First-principles data

Within PET-MAD, on structures that it relaxed and DFT didn't, a (1 3 0) slab of Zr₄N₅H (I4) (remark: on (130), N next to Zr, H to N and Zr) is found to have a ΔE‡(NH₃* dissociation, MLIP//MLIP) of 0.43 eV and a NH₃ dissociation TS energy from a machine-learning potential on structures it optimized of -0.66 eV.
Within PET-MAD, on structures that it relaxed and DFT didn't, the (110) surface of Ba4ZnO (P4/nmm) (remark: on (110), N next to Ba, H to Ba and O) is found to have a ΔE‡(NH₃* dissociation, MLIP//MLIP) of 0.51 eV and a NH₃ dissociation TS energy from a machine-learning potential on structures it optimized of -0.04 eV.
The (001) surface of BaTaN2 (P4/nmm) was studied in PET-MAD, on structures that it relaxed and DFT didn't (remark: on (001), N next to Ba, H to Ba and N), where its ΔE‡(NH₃* dissociation, MLIP//MLIP) equals 0.63 eV and its NH₃ dissociation TS energy from a machine-learning potential on structures it optimized equals -0.07 eV.
Within PET-MAD, on structures that it relaxed and DFT didn't, a (0 0 1) slab of CoSc₅S₄ (I4/m) (remark: on (001), N next to Co and Sc, H to Co) is found to have a ΔE‡(NH₃* dissociation, MLIP//MLIP) of 0.46 eV and a NH₃ dissociation TS energy from a machine-learning potential on structures it optimized of -0.45 eV.